Simulation summary

NdOs4B4 (P42/n, tetragonal) by DFT-r2SCAN => B_0 272 GPa
TiAuIn (F-43m, cubic) by DFT-r2SCAN => B_0 118 GPa
Hf3ZrN (Cm, monoclinic) by DFT-r2SCAN => B_0 137 GPa
SmMoO4Br (P-1, triclinic) by DFT-r2SCAN => B_0 57 GPa